compound  space group  case  theory  remark  result
Mg2Pd3Cu3  Pmmm  -  r2SCAN+SOC  -  DOS near EF (about ±0.4 eV) 0.239 states/eV per atom
hexagonal MoAl5  P6_322  -  HSE06  -  DOS near EF (about ±0.4 eV) 0.153 states/eV per atom
tetragonal PtPd6Au  P4/mmm  Ir-for-Pt substitution (Ir_Pt), 1/4 substitution  PBEsol  -  DOS near EF (about ±0.4 eV) 1.522 states/eV per atom
Nb2Mn3Al  P63/mmc  Hf substituting for Nb, 1 in 12  r2SCAN  doubtful  DOS near EF (about ±0.4 eV) 0.868 states/eV per atom; spin polarization near the Fermi level 2.11 %; net spin magnetic moment per cell 23.91 μ_B; largest atomic spin magnetic moment 3.224 μ_B